Computed values

According to DFT (PBEsol), fcc Hf has a crystal density of 13.72 g/cc, a mean nearest-neighbour distance of 3.126 Å, a cell parameter a of 4.420 Å and an average of the 12 shortest interatomic distances from the Hf site of 3.126 Å. When Hf (hcp, P63/mmc) is measured, the density is 13.1 g/cm³ (293 K). According to DFT (PBEsol), CsCl-type AuZn has a crystal density of 14.24 g/cc, a mean nearest-neighbour distance of 2.709 Å, a cell parameter a of 3.128 Å and an average of the 8 shortest interatomic distances from the Zn site of 2.709 Å. When it is measured, a = 3.152 Å (CsCl type (B2)).